Simulation summary

Formula  Space group  Case  Theory  Result
Zr2Ru3In2  I4/mmm  (001) surface  r2SCAN  surface energy 0.62 J/m²
rhombohedral LiCa₃SbO₆(011̄2)  R3̄c  -  r2SCAN  surface energy 1.19 J/m²
Rb2Ag17  Fmmm  -  r2SCAN+rVV10  volume 24.7 Å³ per atom
tetragonal Mg₈Ni₇RuRh₈In₈(112)  I4̄m2  -  RPBE  adsorption energy of N by RPBE -0.82 eV; adsorption energy of O by RPBE -0.63 eV; adsorption energy of N less that of O by RPBE -0.19 eV
NaTiBi  I4/mmm  -  r2SCAN+rVV10  density 6.11 g/cm³; energy above competing phases 72 meV/atom; cohesive energy 3.17 eV/atom; states at Fermi level 0.26 per eV per atom
orthorhombic Mn₃B  Cmcm  -  r2SCAN  largest atomic moment 2.94 μB; magnetisation 0.00 T; size of the spin polarisation at Fermi level 0.00 %; lead of parallel spins over the best other order -215 meV per magnetic atom
Hf4ZrN4  I4/m  -  r2SCAN  bulk modulus 238 GPa
monoclinic Zr₁₂Sn₂TcSiO₃₂  C2  -  HSE06  calculated band gap 2.98 eV